Simulation summary

When Hf3Si (space group I4/mmm) is calculated with PBEsol, the volume per atom is 19.1 Å^3/atom.